DFT results

* cubic copper indium germanide (CuInGe) (space group #216): LDA near-Fermi-level density of states (DOS, window half-width ≈ 0.2 eV) 0.257 states/eV per atom, average band velocity magnitude at E$_{F}$ 9.461 10⁵ m/s
* hexagonal strontium gold arsenide (SrAuAs) (space group #187), same cell size and shape as SrAuP: LDA near-Fermi-level density of states (DOS, window half-width ≈ 0.2 eV) 0.290 states/eV per atom, average band velocity magnitude at E$_{F}$ 4.120 10⁵ m/s
* MgSc3O (space group Pm-3m): revTPSS near-Fermi-level density of states (DOS, window half-width ≈ 0.2 eV) 0.537 states/eV per atom
* orthorhombic hafnium niobium silicide (HfNbSi) (space group #46), same cell size and shape as HfWSi: PBEsol near-Fermi-level density of states (DOS, window half-width ≈ 0.2 eV) 0.554 states/eV per atom, Drude plasma energy ħω_p averaged over directions 4.010 eV, ρ$_{0λ}$ averaged over transport directions 13.40 10⁻¹⁶ Ω m²
* Zr2MoAg (space group P4/mmm): LDA near-Fermi-level density of states (DOS, window half-width ≈ 0.2 eV) 0.815 states/eV per atom, average band velocity magnitude at E$_{F}$ 3.870 10⁵ m/s
* Mo2IrSi3 (space group P4/mmm): r2SCAN near-Fermi-level density of states (DOS, window half-width ≈ 0.2 eV) 0.582 states/eV per atom
* tetragonal intermetallic V$_{8}$Pd (space group #139), under an applied pressure of 3 GPa: HSE06 near-Fermi-level density of states (DOS, window half-width ≈ 0.2 eV) 0.712 states/eV per atom
* rhombohedral intermetallic AlZn$_{3}$ (space group #166): LDA near-Fermi-level density of states (DOS, window half-width ≈ 0.2 eV) 0.288 states/eV per atom, average band velocity magnitude at E$_{F}$ 13.82 10⁵ m/s
* TaZrC (space group P3m1), on the lattice of HfZrC: PBEsol near-Fermi-level density of states (DOS, window half-width ≈ 0.2 eV) 1.158 states/eV per atom, average band velocity magnitude at E$_{F}$ 2.357 10⁵ m/s, Drude plasma energy ħω_p averaged over directions 3.974 eV, unscreened plasma energy in the basal plane 3.925 eV, c-axis unscreened plasma energy 4.071 eV, ρ$_{0λ}$ averaged over transport directions 8.464 10⁻¹⁶ Ω m²
* rhombohedral Al$_{5}$N$_{2}$As$_{3}$ (space group #160), same cell size and shape as Al$_{5}$N$_{2}$P$_{3}$: LDA near-Fermi-level density of states (DOS, window half-width ≈ 0.2 eV) 0.119 states/eV per atom
* PtAu (space group Pmmn): SG4 near-Fermi-level density of states (DOS, window half-width ≈ 0.2 eV) 1.013 states/eV per atom, average band velocity magnitude at E$_{F}$ 3.621 10⁵ m/s, E − E(CuPt-type) 30.01 meV atom⁻¹
* cubic intermetallic NbCo$_{2}$Cu (space group #225), (001) biaxial strain, ε = +1.5%: PBEsol near-Fermi-level density of states (DOS, window half-width ≈ 0.2 eV) 0.381 states/eV per atom, average band velocity magnitude at E$_{F}$ 3.510 10⁵ m/s, energy difference ΔE with respect to the unstrained lattice 1.877 meV atom⁻¹, direction-averaged in-plane stress σ$_{ip}$ (positive for tension) 2.047 GPa